Calculated properties

Within SevenNet-0 (machine-learned potential), calcite-type FeBO3 [R-3c] (-2% uniaxial strain along [0001]) is found to have an E_strained − E_unstrained of 1.775 meV atom⁻¹ and an applied uniaxial stress (σ > 0 for tension) of -3.053 GPa. CuGaSnSe₄ [I4̄] (-1% biaxial strain in the (001) plane) was studied in r2SCAN, where its E_strained − E_unstrained equals 0.979 meV atom⁻¹ and its average in-plane stress (tensile positive) equals -0.587 GPa. Ti6NiAl [Pm-3] (+0.5% biaxial strain in the (001) plane) was studied in MEAM (force field), where its E_strained − E_unstrained equals 0.737 meV atom⁻¹ and its average in-plane stress (tensile positive) equals 1.442 GPa. La₄Bi₃Te [P2/c] (+1% biaxial strain in the (100) plane) was studied in MACE-MPA-0 (machine-learned potential), where its E_strained − E_unstrained equals 1.624 meV atom⁻¹ and its average in-plane stress (tensile positive) equals 0.710 GPa. Within r2SCAN+rVV10, PbC₂O₄ [C2/c] (+0.8% biaxial strain in the (010) plane) is found to have an E_strained − E_unstrained of 0.205 meV atom⁻¹ and an average in-plane stress (tensile positive) of 0.529 GPa. Within PET-MAD-S 1.6 (machine-learned potential), CrB-type NbB [Cmcm] (+0.75% biaxial strain in the (001) plane) is found to have an E_strained − E_unstrained of 2.182 meV atom⁻¹ and an average in-plane stress (tensile positive) of 4.044 GPa. CdCu7O8 [P3m1] (-1.5% biaxial strain in the (0001) plane) was studied in PET-OMat-S (machine-learned potential), where its E_strained − E_unstrained equals 2.572 meV atom⁻¹ and its average in-plane stress (tensile positive) equals -2.267 GPa. Within PET-OMAD-S (machine-learned potential), Al₃N₂As [I4̄m2] (+1.5% biaxial strain in the (001) plane, other dimensions held) is found to have an E_strained − E_unstrained of 5.466 meV atom⁻¹ and an average in-plane stress (tensile positive) of 4.131 GPa. Zr₃Pd₂NiAl₃ [P6̄2m] (+1% uniaxial strain along [11-20], other dimensions held) was studied in SevenNet-0 (machine-learned potential) (remark: doubtful: it relaxed to a cell whose proportions differ from the given one's by over 8%), where its E_strained − E_unstrained equals 0.792 meV atom⁻¹ and its applied uniaxial stress (σ > 0 for tension) equals 1.459 GPa. Cd₇Se₃Te₄ [R3m] (+3.6% shear strain between [1-100] and [0001]) was studied in bond-order (force field), where its E_strained − E_unstrained equals 2.079 meV atom⁻¹ and its shear stress τ equals 0.582 GPa. Within PET-OMat-S+D3(BJ) (machine-learned potential), CuAs2O4 [P42/mbc] (-0.75% biaxial strain in the (110) plane) is found to have an E_strained − E_unstrained of 0.519 meV atom⁻¹ and an average in-plane stress (tensile positive) of -0.764 GPa. Within PET-MAD-S 1.6 (machine-learned potential), β-FeSi₂ (+3% biaxial strain in the (100) plane, other dimensions held) is found to have an E_strained − E_unstrained of 27.28 meV atom⁻¹ and an average in-plane stress (tensile positive) of 11.45 GPa. A-type Tb₂O₃ (-1% biaxial strain in the (0001) plane) was studied in SevenNet-0 (machine-learned potential), where its E_strained − E_unstrained equals 2.356 meV atom⁻¹ and its average in-plane stress (tensile positive) equals -2.766 GPa. Within PET-OMat-S (machine-learned potential), Ag7Zr6F31 [R-3] (+1% uniaxial strain along [11-20]) is found to have an E_strained − E_unstrained of 0.294 meV atom⁻¹ and an applied uniaxial stress (σ > 0 for tension) of 0.726 GPa. Within PET-OMat-S (machine-learned potential), Li3In2 [R-3m] (-1% biaxial strain in the (0001) plane) is found to have an E_strained − E_unstrained of 1.076 meV atom⁻¹ and an average in-plane stress (tensile positive) of -0.939 GPa. Within r2SCAN, Ta₅Nb₂ [I4/mmm] (-3% biaxial strain in the (001) plane) is found to have an E_strained − E_unstrained of 28.87 meV atom⁻¹ and an average in-plane stress (tensile positive) of -8.188 GPa.